a single gold atom on the (100) face of rhodium was studied in r2SCAN+rVV10 (remark: the program warned about an electronic state), where its dTS(ad–Rh), shortest, lowest-barrier hop equals 2.57 Å, its vertical distance above the clean surface's outermost atom at the saddle of the minimum-barrier hop equals 2.15 Å, its net atomic charge from Bader analysis at the saddle of the easiest hop equals -0.20 e and its absolute Hirshfeld spin moment of the adatom at the saddle point of the easiest hop equals 0.00 μB.